DFT results

compound  space group  case  method  remark  result
Mg2ZnCdTe4  P-4m2  2/2 superlattice  mBJ  -  calculated VBM–CBM gap 2.56 eV
In2GaP3  P3m1  -  MACE-MPA-0 (machine-learned potential)  -  E_f -0.27 eV atom⁻¹
AuAgInSn  P2/m  2/2 superlattice  MACE-MPA-0 (machine-learned potential)  doubtful: it relaxed to a cell whose proportions differ from the given one's by over 8%  E_f -0.10 eV atom⁻¹
Bi2Se2Te  -  sheet, two layers, turned 180°, Se over Te  SevenNet-l3i5+D3(BJ) (machine-learned potential)  -  interlayer binding energy E_b of the two sheets 0.358 J m⁻²